Computed values

According to DFT-r2SCAN, Bi2PbO5 in Cmc21 has a density of 9.402 g/cm³, a mean distance to the nearest neighbour of 2.128 Å, a lattice constant a of 17.14 Å, a lattice constant b of 5.421 Å, a lattice constant c of 5.360 Å and a mean distance from the Pb site to its 4 nearest neighbours of 2.093 Å.

At the PET-MAD-S 1.6+D3(BJ) (machine-learned potential) level, Cd3Be2SSe4 in Imm2, orthorhombic shows a shear modulus (Hill average) of 25.49 GPa, a Young's modulus (Hill average) of 66.91 GPa, a Poisson's ratio (Hill average) of 0.313, a longitudinal speed of sound in a polycrystal of 4.244 km/s, a transverse speed of sound in a polycrystal of 2.216 km/s and an elastic Debye temperature of 261.4 K.